Calculated properties

Calculations on the Hf–C complex (HfSi–CSi) in beta-silicon nitride (spin-polarized, total moment 1 μB at charge state -1 and 0 μB at charge state -2) with r2SCAN meta-GGA (remark: it has rearranged away from the named sites; one vibration describes it poorly; such values missed their lab check) yield an energy of the effective phonon mode at charge -1, 1D configuration coordinate for the -1/-2 transition of 70 meV, a S (q = -2, from the q = -1 geometry) of 29 and an energy of the effective phonon mode at charge -2, 1D configuration coordinate for the -1/-2 transition of 53 meV.

With r2SCAN meta-GGA, we obtain for B on Ga's site next to a vacancy of N in wurtzite GaN (P63mc) (net spin 1 μB at charge +2 and 0 μB at charge +1, in a metastable form at charge +1) (remark: one charge is never the lowest (negative U); such values missed their lab check) an energy of the effective phonon mode at charge +2, 1D configuration coordinate for the +2/+1 transition of 20 meV, a relaxation energy in charge state +1, from the equilibrium geometry of charge state +2 of 0.95 eV, a S (q = +1, from the q = +2 geometry) of 35, an energy of the effective phonon mode at charge +1, 1D configuration coordinate for the +2/+1 transition of 24 meV and a full width at half maximum of the emission band at 0 K for electron capture at charge +2 of 0.41 eV.

With HSE06 hybrid DFT, we obtain for substitutional Y on the Ti site (YTi) in anatase (titanium dioxide) (spin-polarized, total moment 2 μB at charge state +1 and 1 μB at charge state 0) (remark: the same atoms are lower as another defect; such values missed their lab check) an energy of the effective phonon mode at charge +1, 1D configuration coordinate for the +1/0 transition of 35 meV, a relaxation energy in charge state 0, from the equilibrium geometry of charge state +1 of 1.55 eV, a S (q = 0, from the q = +1 geometry) of 36, an energy of the effective phonon mode at charge 0, 1D configuration coordinate for the +1/0 transition of 39 meV and a full width at half maximum of the emission band at 0 K for electron capture at charge +1 of 0.60 eV.

With r2SCAN meta-GGA, we obtain for the vacancy–Ba complex (VO–BaHf) in monoclinic hafnium oxide (No. 14) (O site with 3 Hf ligands, mean bond length 2.08 Å, net spin moment 1 μB when the charge is +1 and 0 μB when it is 0) (remark: one charge is never the lowest (negative U); such values missed their lab check) an energy of the effective phonon mode at charge +1, 1D configuration coordinate for the +1/0 transition of 22 meV, a relaxation energy in charge state 0, from the equilibrium geometry of charge state +1 of 1.10 eV, a S (q = 0, from the q = +1 geometry) of 30, an energy of the effective phonon mode at charge 0, 1D configuration coordinate for the +1/0 transition of 30 meV and a full width at half maximum of the emission band at 0 K for electron capture at charge +1 of 0.56 eV.

Calculations on a P-on-Ga antisite defect (PGa) in zinc-blende gallium phosphide (spin-polarized, total moment 1 μB at charge state +1 and 0 μB at charge state 0) with r2SCAN meta-GGA (remark: one vibration describes it poorly; such values missed their lab check) yield an energy of the effective phonon mode at charge +1, 1D configuration coordinate for the +1/0 transition of 24 meV, a S (q = 0, from the q = +1 geometry) of 10 and an energy of the effective phonon mode at charge 0, 1D configuration coordinate for the +1/0 transition of 25 meV.

With r2SCAN meta-GGA, we obtain for the vacancy–F complex (VGa–FO) in β-gallium oxide (CN(Ga site) = 4 O at 1.84 Å on average, CN(O site) = 3 Ga at 1.91 Å on average, total moment 3 μ_B in the +1 charge state and 2 μ_B in the 0 charge state, using the metastable structure of the +1 charge state) (remark: one charge would lose its carrier to a band; such values missed their lab check) an energy of the effective phonon mode at charge +1, 1D configuration coordinate for the +1/0 transition of 24 meV, a relaxation energy in charge state 0, from the equilibrium geometry of charge state +1 of 0.70 eV, a S (q = 0, from the q = +1 geometry) of 16, an energy of the effective phonon mode at charge 0, 1D configuration coordinate for the +1/0 transition of 33 meV and a full width at half maximum of the emission band at 0 K for electron capture at charge +1 of 0.41 eV.

Calculations on the vacancy–Mg complex (VIn–MgIn) in cubic indium oxide (on In bonded to 6 O at 2.18 Å on average and In bonded to 6 O at 2.19 Å on average, magnetization 4 μB per cell at charge +2 and 3 μB per cell at charge +1) with r2SCAN meta-GGA (remark: the same atoms are lower as another defect; one charge would lose its carrier to a band; such values missed their lab check) yield an energy of the effective phonon mode at charge +2, 1D configuration coordinate for the +2/+1 transition of 17 meV, a relaxation energy in charge state +1, from the equilibrium geometry of charge state +2 of 0.43 eV, a S (q = +1, from the q = +2 geometry) of 12, an energy of the effective phonon mode at charge +1, 1D configuration coordinate for the +2/+1 transition of 22 meV and a full width at half maximum of the emission band at 0 K for electron capture at charge +2 of 0.34 eV.

Calculations on interstitial Pt in diamond cubic Si (Fd-3m) (net spin 1 μB at charge +1 and 0 μB at charge 0) with HISS (remark: such values missed their lab check) yield an energy of the effective phonon mode at charge +1, 1D configuration coordinate for the +1/0 transition of 18 meV, a relaxation energy in charge state 0, from the equilibrium geometry of charge state +1 of 0.17 eV, a S (q = 0, from the q = +1 geometry) of 9.5, an energy of the effective phonon mode at charge 0, 1D configuration coordinate for the +1/0 transition of 18 meV and a full width at half maximum of the emission band at 0 K for electron capture at charge +1 of 0.13 eV.

With r2SCAN meta-GGA, we obtain for Zn on Zr's site in monoclinic ZrO2 (P21/c) (net spin 0 μB at charge 0 and 1 μB at charge -1) (remark: one charge is never the lowest (negative U); one vibration describes it poorly; such values missed their lab check) an energy of the effective phonon mode at charge 0, 1D configuration coordinate for the 0/-1 transition of 72 meV and an energy of the effective phonon mode at charge -1, 1D configuration coordinate for the 0/-1 transition of 22 meV.

Calculations on Al on Ga's site next to interstitial O in InGaZnO4 (P2/m) (with its cations ordered, net spin 0 μB at charge +2 and 1 μB at charge +1) with DD-r²SCAN (remark: one vibration describes it poorly; such values missed their lab check) yield an energy of the effective phonon mode at charge +2, 1D configuration coordinate for the +2/+1 transition of 44 meV and an energy of the effective phonon mode at charge +1, 1D configuration coordinate for the +2/+1 transition of 32 meV.

With HSE06 hybrid DFT, we obtain for substitutional Be on the Al site (BeAl) in α-alumina (No. 167) (spin-polarized, total moment 1 μB at charge state 0 and 0 μB at charge state -1) (remark: such values missed their lab check) an energy of the effective phonon mode at charge 0, 1D configuration coordinate for the 0/-1 transition of 58 meV, a relaxation energy in charge state -1, from the equilibrium geometry of charge state 0 of 1.52 eV, a S (q = -1, from the q = 0 geometry) of 21, an energy of the effective phonon mode at charge -1, 1D configuration coordinate for the 0/-1 transition of 64 meV and a full width at half maximum of the emission band at 0 K for electron capture at charge 0 of 0.80 eV.

With HSE06 hybrid DFT, we obtain for Sc on Hf's site in HfZrO4 (Pc) (net spin 2 μB at charge +1 and 1 μB at charge 0) (remark: the same atoms are lower as another defect; such values missed their lab check) an energy of the effective phonon mode at charge +1, 1D configuration coordinate for the +1/0 transition of 33 meV, a relaxation energy in charge state 0, from the equilibrium geometry of charge state +1 of 1.26 eV, a S (q = 0, from the q = +1 geometry) of 30, an energy of the effective phonon mode at charge 0, 1D configuration coordinate for the +1/0 transition of 37 meV and a full width at half maximum of the emission band at 0 K for electron capture at charge +1 of 0.56 eV.